[GFN1-xTB (tight binding)] Ga4PAs3 in R3m, -1.5% uniaxial strain along [0001]: energy difference ΔE with respect to the unstrained lattice = 1.624 meV/atom, uniaxial stress (tension positive) = -1.482 GPa
[PBEsol] monoclinic titanium vanadium niobium oxide TiV2NbO8 in No. 12 (remark: doubtful: it includes the strain energy of another functional's geometry): heat of formation = -2.83 eV atom⁻¹